Computed values

We ran r2SCAN on Ge substituting for In (GeIn) (site 1 of 4) in monoclinic In4Ga3Sb7 (indium gallium antimonide) (Cm) (substitution level 1/12) and found that its unit cell dimension a is 7.815 Å, its cell parameter along the b axis is 4.516 Å, its lattice constant c is 25.82 Å, its average distance from the impurity site to the 4 nearest atoms is 2.698 Å and its ΔV/V (per-atom volumes) is -0.459 %.